[DFT (r2SCAN)] InGaZnO4 (amorphous), O atom (neighbours Ga at 1.83 Å (which has 4 O), Zn at 2.04 Å (4 O), Zn at 2.11 Å (4 O), In at 2.33 Å (6 O); 2.58 Å from the defect) at interstitial H (charge 0; as H on metal; nearest metals Zn at 1.7 Å, Zn at 2.7 Å, Zn at 2.8 Å, Ga at 2.9 Å and Zn at 3.0 Å) (remark: a learned potential made the glass; this form is never the stable one in HSE06): N_s↑ − N_s↓ in the atom's PAW sphere = 0.003 electrons, spin-up minus spin-down p occupancy of the atom's PAW sphere = 0.056 electrons
[HSE06 (relaxed in HSE06)] interstitial F in amorphous In-Ga oxide (In:Ga = 3:1), at a site where it rests at charge -1 as a fluoride ion, with F bonded to In at 2.20 Å, In at 2.25 Å, Fermi level at the conduction band minimum, against ½F2 (remark: a learned potential made the glass; not checked against measurements; one site in one model): ΔE_f (charge -1) = -2.97 eV
[DFT (r2SCAN)] a-In–Ga–Zn–O with cation ratio In:Ga:Zn = 1:2:1, Ga atom (bonded to 4 O at 1.82 to 1.87 Å) (the lower in coupling of 2 such), defect-free quenched configuration #4 (remark: such values missed their lab check; a learned potential made the glass): ⁷¹Ga QCC (C_Q) = -17.4 MHz, asymmetry parameter η of the electric field gradient tensor = 0.35
[DFT (r2SCAN)] tetragonal LaRhGe3 [#107], r2SCAN lattice parameters and atomic positions: G/A (ballistic) across (001) = 0.393 ×10¹⁵ S/m², G/A (ballistic) across (100) = 0.369 ×10¹⁵ S/m², G/A (ballistic) across (110) = 0.363 ×10¹⁵ S/m², G/A (ballistic) across (101) = 0.383 ×10¹⁵ S/m², G/A (ballistic) across (111) = 0.371 ×10¹⁵ S/m²
[optB88-vdW//r²SCAN+rVV10] bare W(110), reaction Hf(NMe2)4 → C8H23HfN4* + H* (by C-H scission; Hf(NMe2)4 = tetrakis(dimethylamido)hafnium) at a full inhibitor layer of aniline (bound by aniline → C6H6N* + ½ H2; 2.0 per nm²), 1.48 nm² cell (remark: not checked against measurements; its electronic state is in doubt): E_a from the adsorbed state = 0.67 eV
[r²SCAN+rVV10] amorphous ZrO2, one Ne atom, at one cell's bottleneck, in a ring of 4 Zr and 4 O atoms, centred 1.53 Å from the nearest atom of the undisturbed glass, closest contact Ne to O 2.11 Å, at the transition state (remark: a learned potential made the glass): QTAIM charge of Ne = -0.06 e, Δr_max of the host atoms = 0.60 Å, strain energy of the glass network = 1.38 eV
[rev-vdW-DF2] Cl/Si(001)-(2×1) (fully covered apart from the reacting sites), band of the symmetric As-Cl stretch of Cl bonded to As (one mode per cell) at the reacting site after the step AsCl3(g) → AsCl2* + Cl* (at the two atoms of one dimer (bare Si and bare Si)), 2.4 nm² supercell (remark: not checked against measurements; the product may have lower forms): infrared intensity per cell for polarization perpendicular to the surface = 12 km/mol
[r²SCAN-D4//ωB97X-D3(BJ)] gas-phase ligand-exchange reaction TiBr4 + AlH3 → TiHBr3 + AlH2Br (remark: not checked against measurements): enthalpy of reaction at 298 K = 23.4 kJ mol⁻¹
[r²SCAN+rVV10] zinc-blende GaSb [#216], Ru_i (remark: the guest may have taken a host atom's site): net atomic charge of Ru from Bader analysis, defect charge state +1 = -0.38 e
[RPBE//rev-vdW-DF2] AlH(CH3)Br adsorbed on Al-terminated Al3Ta(110) (remark: the same calculation in rev-vdW-DF2 missed its lab check on binding energies): harmonic free energy of adsorption at 10 Pa and 200 °C = 0.00 eV, harmonic free energy of adsorption at 10 Pa and 300 °C = 0.27 eV, harmonic free energy of adsorption at 10 Pa and 400 °C = 0.55 eV
[r²SCAN ΔSCF on r²SCAN+rVV10 geometries] hydroxylated α-cristobalite SiO2(101) (single silanols, 4.9 OH/nm²), surface O atom (bonded to Si; accepting an H bond from N, accepting 2 H bonds from O; 0.3 Å below the adsorbate-free surface's top heavy atom) beside reacted N,N'-dimethylacetamidine (turned into C4H11N2 (with H from the slab, with no bond to the surface)), surface coverage 0.61 nm⁻² (remark: its lab check passed, but had no case like this; other products may be lower): O 1s core-level binding energy (CLBE, from the surface's pre-adsorption vacuum level, aligned to one measured peak) = 535.50 eV, binding energy offset of the oxygen 1s photoemission peak from the substrate's own peak = -2.48 eV, O 1s XPS shift due to initial-state effects, measured from the substrate's own peak = -1.80 eV, final-state contribution to the O 1s core-level shift relative to the substrate peak = -0.68 eV
[r²SCAN+rVV10] tetragonal (P42/nmc) HfO2, clamped to the polar phase's (111) plane at 0% biaxial strain, in its own lowest orientation: cell volume normalised by the number of cation sites = 32.97 Å³, σ_∥ (mean in-plane stress, tensile positive) = -0.1 GPa
[vdW-DF2] CoCp2 adsorbed on bare Ir(111), molecular adsorption, coverage 0.98 nm⁻² (remark: the same calculation in r2SCAN+rVV10 missed its lab check; partly dissociated, with a bond stretched by over 18%): ΔE_ads (negative means binding) = -0.97 eV
[harmonic transition-state theory on rev-vdW-DF2] loss of one I atom from adsorbed MoO2I2 to the Mo(110) surface, leaving MoO2I* and I*, at an oxygen precoverage of 10.7 atoms per nm², 1.12 nm² surface supercell (remark: this method missed its lab check on clean surfaces' barriers; the layer rearranges into a higher form than its reference, and a lower one may exist; it may split as it lands; the layer has a lower arrangement that the search missed; the barrier may be far too high, as the path may not begin at the reactant's lowest pose; no saddle was found on the path): log10(k_f/s⁻¹) at 200 °C = 8.5, log10(k_f/s⁻¹) at 300 °C = 9.4, log10(k_f/s⁻¹) at 400 °C = 10.0
[r²SCAN+rVV10] shorted MIM structure with cobalt-terminated CoAl(001) plates and a (001)-oriented P4mm BaTiO3 insulator, 17 cation planes thick, ending in TiO2, CsCl-type CoAl strained to fit the film, abrupt single-domain model, at the interface that the polarization points away from (remark: not checked against measurements): areal density of Ti(film)–Al(electrode) contacts = 6.4 per nm², min. contact length (film Ti to electrode Al) = 3.28 Å, ⟨d⟩ of Ti(film)–Al(electrode) contacts = 3.28 Å
[RPBE//rev-vdW-DF2] the reaction cyclo[C(O)CCHCHCCHCHCH2]* → CCHCHCCHCHCH2CO* on Rh(211) (remark: not checked against measurements): Δ_rE for separately adsorbed species = -1.10 eV
[r²SCAN on HSE06 geometries] β-Si3N4 [P63/m], C on Si's site next to O on N's site, charge -2, spin 1/2, on the N site with 3 Si at a mean 1.74 Å, about C1 symmetry, nucleus: Si with 4 N at 1.71 to 1.74 Å, 2.51 Å from the atom with the most spin (remark: the isotropic part lacks core polarization): ²⁹Si isotropic hf coupling (A_xx + A_yy + A_zz)/3 = -66.4 MHz, axial component b of the ²⁹Si hyperfine tensor (A∥ = a + 2b) = -3.87 MHz
[r²SCAN+rVV10//rev-vdW-DF2] dissociation of an adsorbed C6 chain into CCCC* and C2* on the Si-terminated NbSi2(10-12) surface, chain-C6: a chain of bare carbon atoms (remark: the same calculation in rev-vdW-DF2 missed its lab check): barrier height from the adsorbed reactant to the transition state = 0.98 eV
[CCSD(T)//ωB97X-D3(BJ)] the gas-phase dissociative electron attachment e⁻ + AlClBr2 → AlBr2⁻ + Cl (remark: not checked against measurements): 0 K thermochemical limit for the reaction = 2.40 eV
[ωB97X-D3(BJ)] gaseous AsOI2, name: diiodooxoarsenic: Hirshfeld charge of the arsenic atom = 0.36 e, Hirshfeld charge of the oxygen atom = -0.33 e, net charge on each I atom from Hirshfeld population analysis = -0.01 e, Hirshfeld N_α − N_β for the As atom = 0.28, Hirshfeld N_α − N_β for the O atom = 0.31, Hirshfeld spin on each I = 0.20
[r²SCAN with HSE06 band edges] rutile TiO2 [P42/mnm], interstitial Cr, with the pure elements as reservoirs (remark: a lower state may be missing; not checked against measurements): formation energy ΔE_f with the Fermi level at the center of the bandgap = -3.56 eV, q minimizing the formation energy E_f(q) at E_F = E_g/2 above the VBM = 3 e
[scalar-relativistic MP2] single gas-phase pair of neutral K and Hg atoms, lowest state identified, atoms colliding head-on, vs. initial relative kinetic energy (remark: not checked against measurements): turning-point distance for a collision energy of 1 eV = 2.547 Å, turning-point distance for a collision energy of 3 eV = 2.199 Å, turning-point distance for a collision energy of 10 eV = 1.795 Å, turning-point distance for a collision energy of 30 eV = 1.454 Å, turning-point distance for a collision energy of 100 eV = 1.129 Å, turning-point distance for a collision energy of 300 eV = 0.871 Å
[hybrid DFT (HSE06)] tetragonal HfO2:Gd,Nb (P42/nmc, 6.25% Gd and 6.25% Nb relative to all cations), 0 GPa, Hf28Gd2Nb2O64 quasirandom supercell, single configuration (remark: not checked against measurements; the tetragonal cell is distorted, and is tetragonal only on average): ε_∞ (mean) = 4.48
[r²SCAN+rVV10] amorphous Si36F8O68 representing fluorosilicate glass (SiOF) with 7 at.% F, reaction Si-F + HF → Si-F + HF of one molecule with one Si-F bond, at one 1.58 Å bond picked as typical, with the attacked Si bonded to F at 1.58, O at 1.60, O at 1.61 and O at 1.61 Å, and the leaving F to 1 Si, with the molecule beside it, before it reacts (remark: the glass is a bond-switching model): distance between the attacked Si and the leaving F = 1.59 Å, distance between the attacked Si and the F of the molecule = 3.77 Å, distance between the F of the molecule and the transferred H = 0.94 Å, F(leaving)–H(transferred) distance = 2.43 Å